1. Nb₄Rh₄Ga₂BiSb (I-4, no. 82): r2SCAN directionally averaged hole effective mass (harmonic mean) 0.448 mₑ
2. PCl2Br (P1): rVV10 directionally averaged hole effective mass (harmonic mean) 0.669 mₑ
3. Na2InScSeS3 (Pm): r2SCAN directionally averaged hole effective mass (harmonic mean) 0.574 mₑ
4. Cu₂MgSiS₄ (Pc, no. 7): r2SCAN+rVV10 (remark: doubtful) directionally averaged hole effective mass (harmonic mean) 1.006 mₑ
5. Al3GaS4F4 (P3m1): r2SCAN+D3(BJ) directionally averaged hole effective mass (harmonic mean) 1.951 mₑ, frequency of the highest optical mode at Γ in the computed cell 823.4 1/cm, ΔH_mix relative to GaSF (P3m1) and AlSF (P3m1) 0.487 meV atom⁻¹
6. RbY₂TlSe₄ (P-6m2, no. 187): SCAN+rVV10 directionally averaged hole effective mass (harmonic mean) 0.718 mₑ
7. RbKCa2As2 (P4mm): PBEsol directionally averaged hole effective mass (harmonic mean) 0.946 mₑ, Voigt–Reuss–Hill shear modulus 10.77 GPa, aggregate Young's modulus Y (VRH) 27.99 GPa, elastic tensor component C11 47.71 GPa, elastic tensor component C12 4.40 GPa
8. CsRbTeF6 (P3): r2SCAN+SOC (remark: doubtful) directionally averaged hole effective mass (harmonic mean) 7.026 mₑ
9. Be2Cl3I (Cm): rVV10 (remark: doubtful) directionally averaged hole effective mass (harmonic mean) 3.313 mₑ
10. Ga₂Al₄P₅As (P3m1, no. 156): LDA directionally averaged hole effective mass (harmonic mean) 0.342 mₑ
11. Na₂AgAsSe₄ (I-4, no. 82): r2SCAN+D3(BJ) directionally averaged hole effective mass (harmonic mean) 1.510 mₑ
12. NaLi₂BN₂ (I4/mmm, no. 139): HLE17 (remark: doubtful) directionally averaged hole effective mass (harmonic mean) 1.313 mₑ